Calculated properties

| Compound | System | Theory | Remark | Interlayer slip barrier [meV per unit cell] | Area-normalized sliding barrier [meV/Å^2] |
|---|---|---|---|---|---|
| bilayer MoS₂ (0° twist, sliding from AbA BcB to AbA CaC) | compressive normal stress of 2 GPa across the layers, letters run bottom to top, capital letters denote anions | optB86b-vdW | not checked against measurements; this method probably binds layers somewhat too strongly | 27.33 | 3.158 |